formula, symmetry, case, measured, functional, result
cubic TiPdZnAl, F-43m, -, -, PET-OMAD-S (machine-learned potential), formation energy -0.53 eV atom⁻¹
hexagonal GeSb4Te7, P-3m1, "P incorporated on the Sb sublattice (site 2 of 2), 1 in 12", "GeSb4Te7 (amorphous): optical gap = 0.5 eV (film, optical transmission)", r2SCAN+rVV10, calculated largest spacing between adjacent energy levels near the Fermi level 0.280 eV; calculated energy gap between occupied and unoccupied states 0.280 eV
monoclinic Y4PtGa3, Cm, "neutral Pt antisite on the Y site (next to 5 Ga and 2 Pt), 32-atom cell", -, HSE06, "near-Fermi-level density of states (DOS, window half-width ≈ 0.4 eV) 0.540 states/eV per atom"
rhombohedral Ti16Ta4Al8C11Cl, R3m, -, -, r2SCAN+SOC, "near-Fermi-level density of states (DOS, window half-width ≈ 0.4 eV) 0.358 states/eV per atom"